Simulation summary

r2SCAN+rVV10 on rescaled PBEsol geometries run on Cu (Fm-3m), solute Mg on the (100) surface, unreconstructed, with the step along [011], on the vicinal (9 -1 1) surface with terraces 11.4 Å wide, one Mg per 7.6 Å of step (remark: this method missed its lab check; the binding is too near zero to tell its sign) finished: step-edge binding energy Eb (most favourable terrace site to most favourable step site, positive for attraction to the step) = -0.01 eV, change in step formation energy per unit length when Mg moves from a terrace site to a step site = 1 meV/Å, log₁₀ of the step/terrace Boltzmann population ratio per site at 25 °C (lowest-energy site of each, dilute limit) = -0.2, log₁₀ of the step/terrace Boltzmann population ratio per site at 200 °C (lowest-energy site of each, dilute limit) = -0.1, log₁₀ of the step/terrace Boltzmann population ratio per site at 400 °C (lowest-energy site of each, dilute limit) = -0.1